Formula & Symmetry & System & Method & Result \\
\hline
ordered Hg$_{0.25}$Cd$_{0.75}$Te & P$\bar{4}$3m, #215 & (210) slab & r2SCAN+rVV10 & specific surface energy 0.37 J m-2 \\
K$_{2}$Sn$_{2}$S$_{5}$ & C2/c, #15 & - & r2SCAN+rVV10 & formation enthalpy -0.93 eV atom⁻¹ \\